Within RPBE, LiNi4Cu7 (P-1) (remark: relaxed again to a volume 8% larger than its try's) is found to have an adsorption energy of CO by RPBE of -1.60 eV.
KAg5Cd7(011) (Imm2) was studied in RPBE (remark: relaxed again to a volume 10% larger than its try's), where its adsorption energy of CO by RPBE equals -0.12 eV.
Within RPBE, the (11-20) surface of Hf6FeAl2 (P-62m) is found to have an adsorption energy of CO by RPBE of -2.858 eV.
Within RPBE, zinc blende CuI(110) (remark: relaxed again to a volume 9% larger than its try's) is found to have an adsorption energy of CO by RPBE of -0.60 eV.